Simulation summary

Q: What does HSE06 ΔSCF on r2SCAN+rVV10 geometries give for a Si atom (in a molecule with no bond to the surface; bonded to 4 O) of intact adsorbed Si(OEt)4 on a-SiO$_{2}$ (4.1 Si-CH$_{3}$/nm²) (surface coverage 0.69 nm⁻²) (remark: not checked against measurements; one small patch, and a learned potential made the glass)?
A: The core-level Si 2p3/2 binding-energy shift (relative to Si bonded to 4 O in gaseous Si(OEt)4) is -0.62 eV.

Task: estimate the rev-vdW-DF2 result for the surface reaction Al(CH$_{3}$CH(CH$_{2}$)CH$_{3}$)2(acac)(ads) → Al(CH$_{3}$CH(CH$_{2}$)CH$_{3}$)2(ads) + acac(ads) on Al/Ni-terminated NiAl(110) (acac: acetylacetonate) (remark: this method puts whole depositions too far uphill).
Answer: energy of reaction with all species adsorbed separately 0.37 eV

Q: What does r2SCAN+rVV10 give for a shorted capacitor of tetragonal (P42/nmc) Hf0.5Zr0.5O2 (100) between Ti-ended TiN(111) electrodes (8 cation planes thick, ordered alloy, clamped to the polar phase's lattice, pseudocubic indices, fourfold axis in the plane along the polar phase's long axis, rock-salt TiN strained to fit the film, abrupt single-domain model, planes counted from an interface, mean of both sides) (remark: not checked against measurements)?
A: The g(E$_{F}$) for cation layer 1 is 0.325 per eV per cation, the g(E$_{F}$) for cation layer 2 is 0.0335 per eV per cation, the g(E$_{F}$) for cation layer 3 is 0.0033 per eV per cation and the g(E$_{F}$) for cation layer 4 is 0.000385 per eV per cation.

Q: What does HSE06 on r2SCAN geometries give for Mg_i at the core of the mixed threading dislocation with b = 1/3⟨11-23⟩ in gallium mononitride (GaN) in P6$_{3}$mc, No. 186 (Burgers vector b = 1/3⟨11-23⟩, ξ ∥ [0001], glide plane (1$\bar{1}$00), most stable core structure found, defect spacing of 10.4 Å along the dislocation line) (remark: the same calculation in r2SCAN missed its lab check in Si; the core shifts or is rebuilt, so it depends on the defects' spacing; may not be converged with the cell's size; the clean core glided as it trapped holes)?
A: The defect–dislocation interaction energy, attraction counted as positive, Fermi energy 1 eV above the valence band edge is 3.60 eV and the defect–dislocation interaction energy, attraction counted as positive, Fermi energy 2.79 eV above the valence band edge is 6.22 eV.

Task: estimate the transition-state theory on rev-vdW-DF2//r2SCAN+rVV10 result for (2,4-dimethylpentadienyl)(ethylcyclopentadienyl)ruthenium adsorbed on a full inhibitor layer of ethanol (bound by EtOH → C2H5O* + ½ H2; 6.7 per nm²), less one molecule per cell, on bare TiN(100) (1.78 nm² cell, gas at 10 Pa) (remark: not checked against measurements; with estimated vibrations).
Answer: log10 of the equilibrium fractional coverage by the intact molecule at 250 °C, ignoring reactions -10.0

Task: estimate the r2SCAN on r2SCAN+rVV10 geometries result for a C atom (bonded to 3 H and Si; C-Si 1.86 Å) of intact adsorbed SiMe3(OMe) on bare (0001) surface of α-Al$_{2}$O$_{3}$ (surface coverage 0.73 nm⁻²) (remark: at best metastable, as a reacted form is lower).
Answer: net Bader charge of the carbon atom in the ground state -0.73 e, final-state Bader charge of C, including the core-hole charge -1.39 e and ΔN$_{Bader}$ of the adsorbate (core-hole state minus ground state, overestimates charge transfer) 0.06

Task: estimate the r2SCAN-D4//ωB97X-D3(BJ) result for the gas-phase dissociative electron attachment e⁻ + InMe2Br → InMe2 + Br⁻ (remark: not checked against measurements).
Answer: thermochemical reaction threshold ΔE(0 K) 0.47 eV

Task: estimate the vdW-DF2 result for adsorbed SiH$_{4}$ on θ-phase TaN(0001) with every next-layer N site taken by NH (molecularly adsorbed at 1.12 per nm²) (remark: not checked against measurements; an idealized termination).
Answer: binding energy to the surface (negative if bound) -0.22 eV

Task: estimate the PBEsol on HSE06 geometries result for an O vacancy (charge 0; 4.8 Å into the amorphous Al2O3 from the interface at the Ga face (0001) of GaN; nearest its centre are Al at 1.5 Å, Al at 1.6 Å and Al at 1.9 Å) in a stack of Al2O3 on GaN(0001) (remark: atoms' shifts narrowly missed their lab check; one small model of the interface; the glass has partly ordered).
Answer: initial-state Al 2p XPS shift produced by the defect at a single atomic site 1.5 Å from its center 0.18 eV, initial-state Al 2p XPS shift produced by the defect at a single atomic site 1.6 Å from its center -0.13 eV, initial-state Al 2p XPS shift produced by the defect at a single atomic site 1.9 Å from its center -0.01 eV, initial-state O 1s XPS shift produced by the defect at a single atomic site 2.1 Å from its center 1.05 eV, initial-state O 1s XPS shift produced by the defect at a single atomic site 2.4 Å from its center 0.21 eV and initial-state O 1s XPS shift produced by the defect at a single atomic site 2.7 Å from its center -0.07 eV

Task: estimate the rev-vdW-DF2 result for an ordered monolayer of the phosphonic acid C4H11O3P (R-PO(OH)2 → RPO3H* + ½ H2, R = butyl) on pristine Co(0001) (surface density 4.76 molecules per nm², 1 in each cell) (remark: not checked against measurements; uncertain by about 0.2 μB).
Answer: spin moment change Δm$_{s}$ of the FM slab on coating 0.0 μB per molecule

Q: What does DFT-HSE06 give for tellurium substituting for oxygen in monoclinic gallia (O site, CN = 3 (Ga), d$_{avg}$ = 1.91 Å, M = 1 μB (q = +5), 0 μB (q = +4)) (remark: it has rearranged away from the named sites; one charge is never the lowest (negative U); the same atoms are lower as another defect; an unsure charge correction; such barriers missed their lab check, and real ones can be far lower)?
A: The electron capture barrier from Marcus theory (initial charge state +5) is 0.70 eV.

Q: What does scalar-relativistic PBE0 give for an isolated As⁰–Lu⁰ atom pair (lowest state found, E(AB) − E(A) − E(B)) (remark: not checked against measurements)?
A: The interaction energy at a separation of 0.8 Å is 473.2 eV, the interaction energy at a separation of 0.9 Å is 289.7 eV, the interaction energy at a separation of 1 Å is 182.3 eV, the interaction energy at a separation of 1.1 Å is 115.7 eV, the interaction energy at a separation of 1.2 Å is 74.11 eV and the interaction energy at a separation of 1.3 Å is 47.49 eV.